RuRh₂In₄ (space group I4/mmm) / DFT (r2SCAN) / mean atoms-in-molecules (AIM) basin volume for Ru 19.3 Å³ / mean atoms-in-molecules (AIM) basin volume for Rh 19.3 Å³ / mean atoms-in-molecules (AIM) basin volume for In 17.7 Å³
CsPbYI₆ (space group P312) / r2SCAN+rVV10 / mean atoms-in-molecules (AIM) basin volume for Cs 41.5 Å³ / mean atoms-in-molecules (AIM) basin volume for Pb 27.0 Å³ / mean atoms-in-molecules (AIM) basin volume for Y 16.1 Å³ / mean atoms-in-molecules (AIM) basin volume for I 56.2 Å³
Sc₃MnFe₈ (space group R3m) / DFT (r2SCAN) / mean atoms-in-molecules (AIM) basin volume for Sc 10.9 Å³ / mean atoms-in-molecules (AIM) basin volume for Mn 14.6 Å³ / mean atoms-in-molecules (AIM) basin volume for Fe 15.5 Å³
Ra2PtScO6 (space group Fm-3m) / DFT (r2SCAN) / mean atoms-in-molecules (AIM) basin volume for Ra 23.5 Å³ / mean atoms-in-molecules (AIM) basin volume for Pt 11.7 Å³ / mean atoms-in-molecules (AIM) basin volume for Sc 8.4 Å³ / mean atoms-in-molecules (AIM) basin volume for O 12.3 Å³